DFT results

According to r2SCAN+D4, Au2LiO4P [I-4] has a formation energy of -1.37 eV/atom.
According to LDA, rhombohedral lead zirconate [R3c] has a formation energy of -2.82 eV/atom.
At the PBEsol level, RhCoAl2 [P4/mmm] shows a formation energy of -0.84 eV/atom.
According to MACE-MPA-0 (machine-learned potential), Co3Fe4NiPt4 [Imm2] has a formation energy of -0.11 eV/atom.
According to r2SCAN, CoFe5Mn2 [R3m] has a formation energy of 0.64 eV/atom.
At the BLYP level, In2NTi6 [P4/mmm] shows a formation energy of -0.52 eV/atom.
According to PET-OMat-S (machine-learned potential), Ta3NbCo2Si4 [C2] has a formation energy of -0.66 eV/atom.
At the PET-OMAD-S (machine-learned potential) level, Ag3InMg2 [P-3m1] shows a formation energy of -0.20 eV/atom.